Calculated properties

Ti2MnPtSb2 in R3m by DFT (r2SCAN) → permittivity at 633 nm (ε1) 17, permittivity at 633 nm (ε2) 15
AgAuTe2 in C2/m by r2SCAN+rVV10 → electrons per atom (filled shells, Te 5p) 4.4, band centre from the Fermi level (filled shells, Te 5p) -3.15 eV
K3Ca2PaTe6 in C2/m by r2SCAN+rVV10 → field gradient Vzz (Ca) 0.24 ×10²¹ V/m², field gradient's asymmetry (Ca) 0.30, quadrupole coupling size (Ca) 0.237 MHz, highest NQR line (Ca) 0.050 MHz, field gradient Vzz (Pa) 1.04 ×10²¹ V/m², field gradient's asymmetry (Pa) 0.28
Na4VO4(OH) in Pnma by hybrid DFT (HSE06) → calculated least direct gap 5.71 eV, calculated band gap with spin-orbit coupling 5.69 eV